First-principles data

| compound | system | theory | remark | W 4f binding energy shift with respect to the pristine bulk [eV] |
|---|---|---|---|---|
| 2H-tungsten diselenide | P_Se–N_Se pair, 2H polytype, at the measured lattice, charge 0, atom: W with 1 N at 1.98 Å, 1 P at 2.43 Å and 4 Se at 2.55 to 2.58 Å, 2.0 Å from the defect | PBEsol ΔSCF on r2SCAN geometries | such values missed their lab check, which had only other elements | -0.02 |